{"formula": "Si", "case": "pair made of a substitutional Au atom and F at an interstitial site (Au(Si)–Fᵢ), charge -1, spin 1/2, about Cs symmetry, nucleus: Si with 3 Si at 2.31 to 2.33 Å and 1 Au at 2.34 Å, 4.03 Å from the atom with the most spin, mean of 2 alike", "xc": "DD-PBE0 on HSE06 geometries", "remark": "sensitive to the k-mesh; the isotropic part lacks core polarization", "isotropic ²⁹Si hyperfine coupling a [MHz]": -4.71, "axial ²⁹Si hyperfine coupling b (A∥ = a + 2b) [MHz]": -5.75}